Zr3Ru2CuIn3 [P-62m] / anisotropic Eliashberg theory in r2SCAN / r2SCAN superconducting critical temperature from the anisotropic Eliashberg equations: 1.0 K
cubic Ir<sub>2</sub>Si [Fm-3m] / anisotropic Eliashberg theory in r2SCAN / r2SCAN superconducting critical temperature from the anisotropic Eliashberg equations: 1.8 K
NdTh [R-3m] / anisotropic Eliashberg theory in r2SCAN / r2SCAN superconducting critical temperature from the anisotropic Eliashberg equations: 5.5 K
Zr2Nb4In [Cmmm] / anisotropic Eliashberg theory in r2SCAN / r2SCAN superconducting critical temperature from the anisotropic Eliashberg equations: 15.6 K
WIrPt [Imm2] / anisotropic Eliashberg theory in r2SCAN / r2SCAN superconducting critical temperature from the anisotropic Eliashberg equations: 1.5 K
orthorhombic MoScBC [Cmcm] / anisotropic Eliashberg theory in r2SCAN / r2SCAN superconducting critical temperature from the anisotropic Eliashberg equations: 0.0 K
hexagonal ZrHfN<sub>2</sub> [P6<sub>3</sub>/mmc] / anisotropic Eliashberg theory in r2SCAN / r2SCAN superconducting critical temperature from the anisotropic Eliashberg equations: 0.0 K
Ti2Nb3MoC6 [C2/m] / anisotropic Eliashberg theory in r2SCAN / r2SCAN superconducting critical temperature from the anisotropic Eliashberg equations: 15.6 K
hexagonal TaTi<sub>3</sub>S<sub>4</sub> [P-6m2] / anisotropic Eliashberg theory in r2SCAN / r2SCAN superconducting critical temperature from the anisotropic Eliashberg equations: 0.0 K
hexagonal Sn<sub>3</sub>Th<sub>5</sub>B [P6<sub>3</sub>/mcm] / anisotropic Eliashberg theory in r2SCAN / r2SCAN superconducting critical temperature from the anisotropic Eliashberg equations: 1.7 K
tetragonal Ta<sub>4</sub>ScC<sub>4</sub> [I4/m] / anisotropic Eliashberg theory in r2SCAN / r2SCAN superconducting critical temperature from the anisotropic Eliashberg equations: 0.0 K
monoclinic Zr<sub>2</sub>InTe<sub>4</sub> [P2/m] / anisotropic Eliashberg theory in r2SCAN / r2SCAN superconducting critical temperature from the anisotropic Eliashberg equations: 0.8 K
rhombohedral Ti<sub>3</sub>B<sub>2</sub>N<sub>2</sub> [R-3m] / anisotropic Eliashberg theory in r2SCAN / r2SCAN superconducting critical temperature from the anisotropic Eliashberg equations: 0.2 K
tetragonal YCaTe<sub>2</sub> [P4/nmm] / anisotropic Eliashberg theory in r2SCAN / r2SCAN superconducting critical temperature from the anisotropic Eliashberg equations: 4.1 K
BeB2 [P63mc] / anisotropic Eliashberg theory in r2SCAN / r2SCAN superconducting critical temperature from the anisotropic Eliashberg equations: 2.7 K
Nb3C2Se [P63/mmc] / anisotropic Eliashberg theory in r2SCAN / r2SCAN superconducting critical temperature from the anisotropic Eliashberg equations: 1.3 K